Formula  Case  Method  Remark  Result
amorphous HfO2 surface with OH at an areal density of 6.7 nm⁻²  intact adsorbed ClF3, θ = 0.84 nm⁻²  r2SCAN on r2SCAN+rVV10 geometries  one small patch, and a learned potential made the glass; at best metastable, as a reacted form is lower  ΔVL on adsorption with respect to the adsorbate-free substrate 0.83 eV
gas-phase reaction CF3CHO → CF3 + HCO  -  a collision-limit estimate on CCSD(T)//PBE0-D3(BJ) with Lindemann falloff  not checked against measurements  decadic logarithm of the maximum rate coefficient in s⁻¹ at 300 °C in 100 Pa of N2 -13.6